Computed values

Calculations on BiInTe2 (bismuth indium telluride) [R3m, #160] with r²SCAN + spin-orbit coupling (remark: The undoped crystal's own electrons and holes change the coefficient by 10 μV/K or more up to 10²⁰ per cm³ at 300 K, up to 10²⁰ at 600 K and up to 10²⁰ at 900 K, and the second set's often at heavier doping and lower temperature too. Those values hang on the overlap, and on giving electrons and holes the same relaxation time. r2SCAN can close a real gap. HSE06 gives these bands no gap) yield a ratio of electrical conductivity to relaxation time at 300 K without doping of 13 ×10¹⁸ per Ω m s, a ratio of electrical conductivity to relaxation time at 600 K without doping of 18 ×10¹⁸ per Ω m s and a ratio of electrical conductivity to relaxation time at 900 K without doping of 27 ×10¹⁸ per Ω m s.
With HSE06 + spin-orbit coupling, we obtain for CaY2Te4 (calcium yttrium telluride) [P2/m, #10] a σ/τ (undoped, best-conducting axis, 600 K) of 0.00076 ×10¹⁸ per Ω m s, a σ/τ (undoped, best-conducting axis, 900 K) of 0.028 ×10¹⁸ per Ω m s, an undoped σ/τ along the second-best conducting axis at 600 K of 0.00061 ×10¹⁸ per Ω m s, an undoped σ/τ along the second-best conducting axis at 900 K of 0.022 ×10¹⁸ per Ω m s, a relaxation-time-normalized conductivity at 600 K (undoped, third-highest principal value) of 0.00030 ×10¹⁸ per Ω m s and a relaxation-time-normalized conductivity at 900 K (undoped, third-highest principal value) of 0.013 ×10¹⁸ per Ω m s.
With r²SCAN + spin-orbit coupling, we obtain for ReTe2 (rhenium telluride) [P-1, #2] (remark: The undoped crystal's own electrons and holes change the coefficient by 10 μV/K or more up to 10¹⁹ per cm³ at 600 K and up to 10²⁰ at 900 K, and the second set's often at heavier doping and lower temperature too. Those values hang on the gap, and on giving electrons and holes the same relaxation time. r2SCAN usually makes a gap too narrow. HSE06 gives these bands a gap of 0.81 eV) a ratio of electrical conductivity to relaxation time at 300 K without doping of 0.00025 ×10¹⁸ per Ω m s, a ratio of electrical conductivity to relaxation time at 600 K without doping of 0.081 ×10¹⁸ per Ω m s and a ratio of electrical conductivity to relaxation time at 900 K without doping of 0.66 ×10¹⁸ per Ω m s.
With HSE06 + spin-orbit coupling, we obtain for KZn4P3 (potassium zinc phosphide) [R-3m, #166] a ratio of a-axis electrical conductivity to relaxation time at 600 K without doping of 0.00024 ×10¹⁸ per Ω m s, a ratio of a-axis electrical conductivity to relaxation time at 900 K without doping of 0.019 ×10¹⁸ per Ω m s, an undoped conductivity σ along lattice vector c divided by scattering time τ at 600 K of 2e-05 ×10¹⁸ per Ω m s and an undoped conductivity σ along lattice vector c divided by scattering time τ at 900 K of 0.0012 ×10¹⁸ per Ω m s.
With r²SCAN + spin-orbit coupling, we obtain for alpha-BaZn2As2 [Pnma, #62] (remark: The undoped crystal's own electrons and holes change the coefficient by 10 μV/K or more up to 10¹⁸ per cm³ at 600 K and up to 10¹⁹ at 900 K, and the second set's often at heavier doping and lower temperature too. Those values, of which some even have their sign reversed, hang on the gap, and on giving electrons and holes the same relaxation time. r2SCAN usually makes a gap too narrow. HSE06 gives these bands a gap of 0.72 eV) a ratio of a-axis electrical conductivity to relaxation time at 300 K without doping of 0.00012 ×10¹⁸ per Ω m s, a ratio of a-axis electrical conductivity to relaxation time at 600 K without doping of 0.028 ×10¹⁸ per Ω m s, a ratio of a-axis electrical conductivity to relaxation time at 900 K without doping of 0.22 ×10¹⁸ per Ω m s, a ratio of b-axis electrical conductivity to relaxation time at 300 K without doping of 0.00015 ×10¹⁸ per Ω m s, a ratio of b-axis electrical conductivity to relaxation time at 600 K without doping of 0.050 ×10¹⁸ per Ω m s and a ratio of b-axis electrical conductivity to relaxation time at 900 K without doping of 0.48 ×10¹⁸ per Ω m s.
With r²SCAN + spin-orbit coupling, we obtain for ordered In0.25Ga0.75N [P3m1, #156] (remark: The undoped crystal's own electrons and holes change the coefficient by 10 μV/K or more up to 10¹⁸ per cm³ at 900 K, and the second set's often at heavier doping and lower temperature too. Those values hang on the gap, and on giving electrons and holes the same relaxation time. r2SCAN usually makes a gap too narrow. HSE06 gives these bands a gap of 1.85 eV) a ratio of electrical conductivity to relaxation time at 600 K without doping of 0.00022 ×10¹⁸ per Ω m s and a ratio of electrical conductivity to relaxation time at 900 K without doping of 0.012 ×10¹⁸ per Ω m s.
Calculations on CaSn5Te6 (calcium tin telluride) [C2/m, #12] with r²SCAN + spin-orbit coupling (remark: The undoped crystal's own electrons and holes change the coefficient by 10 μV/K or more up to 10¹⁸ per cm³ at 600 K and up to 10¹⁹ at 900 K, and the second set's often at heavier doping and lower temperature too. Those values hang on the gap, and on giving electrons and holes the same relaxation time. r2SCAN usually makes a gap too narrow. HSE06 gives these bands a gap of 0.51 eV) yield a ratio of electrical conductivity to relaxation time at 300 K without doping of 0.00062 ×10¹⁸ per Ω m s, a ratio of electrical conductivity to relaxation time at 600 K without doping of 0.085 ×10¹⁸ per Ω m s and a ratio of electrical conductivity to relaxation time at 900 K without doping of 0.76 ×10¹⁸ per Ω m s.
Calculations on DyAgTe2 (dysprosium silver telluride) [P-421m, #113] with HSE06 yield a ratio of a-axis electrical conductivity to relaxation time at 900 K without doping of 0.00067 ×10¹⁸ per Ω m s and an undoped conductivity σ along lattice vector c divided by scattering time τ at 900 K of 0.0013 ×10¹⁸ per Ω m s.
Calculations on Ag2ZnSiTe4 [I-42m] with r²SCAN + spin-orbit coupling (remark: The undoped crystal's own electrons and holes change the coefficient by 10 μV/K or more up to 10¹⁸ per cm³ at 600 K and up to 10¹⁹ at 900 K, and the second set's often at heavier doping and lower temperature too. Those values, of which some even have their sign reversed, hang on the gap, and on giving electrons and holes the same relaxation time. r2SCAN usually makes a gap too narrow. HSE06 gives these bands a gap of 0.75 eV) yield a ratio of a-axis electrical conductivity to relaxation time at 300 K without doping of 0.0012 ×10¹⁸ per Ω m s, a ratio of a-axis electrical conductivity to relaxation time at 600 K without doping of 0.093 ×10¹⁸ per Ω m s, a ratio of a-axis electrical conductivity to relaxation time at 900 K without doping of 0.60 ×10¹⁸ per Ω m s, an undoped conductivity σ along lattice vector c divided by scattering time τ at 300 K of 0.00075 ×10¹⁸ per Ω m s, an undoped conductivity σ along lattice vector c divided by scattering time τ at 600 K of 0.065 ×10¹⁸ per Ω m s and an undoped conductivity σ along lattice vector c divided by scattering time τ at 900 K of 0.42 ×10¹⁸ per Ω m s.
With HSE06 + spin-orbit coupling, we obtain for LaAg3Se3 (lanthanum silver selenide) [R-3, #148] a ratio of a-axis electrical conductivity to relaxation time at 900 K without doping of 8.3e-05 ×10¹⁸ per Ω m s and an undoped conductivity σ along lattice vector c divided by scattering time τ at 900 K of 0.00011 ×10¹⁸ per Ω m s.
With r²SCAN + spin-orbit coupling, we obtain for CuAl2AsSe2 [I-4m2, #119] (remark: The undoped crystal's own electrons and holes change the coefficient by 10 μV/K or more up to 10¹⁸ per cm³ at 900 K, and the second set's often at heavier doping and lower temperature too. Those values hang on the gap, and on giving electrons and holes the same relaxation time. r2SCAN usually makes a gap too narrow. HSE06 gives these bands a gap of 1.77 eV) a ratio of a-axis electrical conductivity to relaxation time at 600 K without doping of 0.00012 ×10¹⁸ per Ω m s, a ratio of a-axis electrical conductivity to relaxation time at 900 K without doping of 0.0096 ×10¹⁸ per Ω m s, an undoped conductivity σ along lattice vector c divided by scattering time τ at 600 K of 5.3e-05 ×10¹⁸ per Ω m s and an undoped conductivity σ along lattice vector c divided by scattering time τ at 900 K of 0.0032 ×10¹⁸ per Ω m s.
With HSE06 + spin-orbit coupling, we obtain for YSbSe3 [P21/m] a σ/τ (undoped, best-conducting axis, 600 K) of 3.8e-05 ×10¹⁸ per Ω m s, a σ/τ (undoped, best-conducting axis, 900 K) of 0.0043 ×10¹⁸ per Ω m s, an undoped σ/τ along the second-best conducting axis at 600 K of 2.8e-05 ×10¹⁸ per Ω m s, an undoped σ/τ along the second-best conducting axis at 900 K of 0.0026 ×10¹⁸ per Ω m s, a relaxation-time-normalized conductivity at 600 K (undoped, third-highest principal value) of 9.5e-06 ×10¹⁸ per Ω m s and a relaxation-time-normalized conductivity at 900 K (undoped, third-highest principal value) of 0.00079 ×10¹⁸ per Ω m s.